Simulation summary

Crystal	Space group	Theory	Remark	Result	measured
W₂Se₃Te	P2₁/m	optB88-vdW	doubtful: it includes the strain energy of another functional's geometry	energy of formation -0.37 eV per atom	-
diamond-cubic germanium	Fd-3m	DFT (PBEsol)	-	density 5.286 g/cm³; mean distance to the nearest neighbour 2.456 Å; lattice constant a 5.673 Å; mean distance from the Ge site to its 4 nearest neighbours 2.456 Å	density = 5.323 g/cm³ (diamond cubic, 293 K), a = 5.65 Å (single crystal, 300 K)